First-principles data

[HSE06] Al2GaNa4Ge3O12Br (space group Cc, no. 9): computed band gap = 5.27 eV
[r2SCAN] Mo3Fe3C (space group Fd-3m): formation energy from the elements = 0.00 eV per atom
[r²SCAN+rVV10] Sc3SbTe2(010) surface (space group Immm, no. 71): surface energy σ = 0.59 J/m2
[r²SCANh] LaGeS3 (space group P21/c, no. 14): formation energy from the elements = -1.50 eV per atom
[HSE06] SnTl2S3 (space group Cmcm, no. 63): formation energy from the elements = -0.44 eV per atom
[Boltzmann equation in the hybrid HSE06] ScV2O6 (space group Cm), temperature: 300 (remark: without scattering by spins): HSE06-BTE ⟨κl⟩ at 300 K = 2.76 W/mK, HSE06 Boltzmann-transport lattice thermal conductivity κl along the poorest-conducting direction at 300 K = 1.74 W/mK, ratio of maximum to minimum directional lattice thermal conductivity at 300 K from the Boltzmann transport equation with HSE06 = 2.00
[r2SCAN] NbCu3Te3S (space group R3m, no. 160): modulus of elasticity in shear = 25 GPa, E = 61 GPa
[r2SCAN] orthorhombic NiTiSi(210) surface, nonmagnetic calculation: surface energy σ = 2.25 J/m2